Calculated properties

Within PBE, hexagonal MoMnCdAl9 (P-6m2) is found to have an electronic density of states near the Fermi level (within about 0.4 eV) of 0.488 states/eV per atom, a degree of spin polarisation around EF of -12.75 % and a maximum site-projected spin moment of 1.252 μB. tetragonal ordered InP0.5Sb0.5 (P-4m2) was studied in PBEsol (remark: without LO-TO splitting), where its highest phonon wavenumber at q = 0 (without LO–TO splitting) equals 275 cm⁻¹.